Formula & Space group & System & Method & Remark & Lattice thermal conductivity within one 100 nm grain (a) [W/(m K)] & Lattice thermal conductivity within one 100 nm grain (b) [W/(m K)] & Lattice thermal conductivity within one 100 nm grain (c) [W/(m K)] \\
\hline
O3PdSe & P2_1/m & temp. 600 K & r2SCAN+rVV10 & - & 4.2 & 4.2 & 1.3 \\
LiNdO4Ti & P4/nmm & temp. 600 K & r²SCAN & - & 3.2 & 3.2 & 2.2 \\
Cl2H12Sr7 & P-6 & temp. 300 K & r²SCAN & - & 2.9 & 2.9 & 5.7 \\
MgInGaSe4 & I-4 & at 600 K & r2SCAN+rVV10 & - & 1.6 & 1.6 & 1.8 \\
Cd2GeSiAs4 & I-4 & at 600 K & r2SCAN+rVV10 & - & 1.8 & 1.8 & 1.4 \\
Ba2NiO4 & I4/mmm & temp. 300 K & r2SCAN+U & metallic, and in good metals electrons carry most of the heat; the lattice part leaves out scattering by electrons, so may be too high & 4.0 & 4.0 & 2.0 \\
MgO6RuSb & P4_2nm & temp. 600 K & r²SCAN & - & 6.1 & 6.1 & 6.3 \\
RhSnTe & P2_1/c & temp. 600 K & r²SCAN & - & 3.4 & 4.2 & 3.7 \\